DFT results

An N atom (in H3N2; bonded to H and N, and to Ga of the surface; accepting an H bond from N) of the adsorbed product of the step NH2* + N2H4 → NHNH2* + NH3 on (10-10) surface of GaN with one NH2 group bound to each outermost gallium atom and one hydrogen atom to each outermost nitrogen atom (surface concentration Γ = 1.01 nm⁻²) was studied in r2SCAN on r2SCAN+rVV10 geometries (remark: the product may have lower forms), where its ground-state QTAIM charge of N equals -0.93 e, its N Bader charge (core-hole state, incl. hole charge) equals -0.88 e and its Bader electrons gained by the adsorbate upon core-hole creation (overestimates the charge transfer) equals 0.33.